Computed values

* GaSe doped to 10^17.4 cm⁻³ with cadmium and grown at 900 °C in 10^−2.5 bar of hydrogen with the anion chemical potential a fraction 0.9 of the way from the anion-poor to the anion-rich limit: r²SCAN decimal logarithm of the hole number density per cubic centimetre 17.03, log₁₀ of the concentration of compensating charges in cm⁻³ 14.34, supersaturation in energy terms -0.263 eV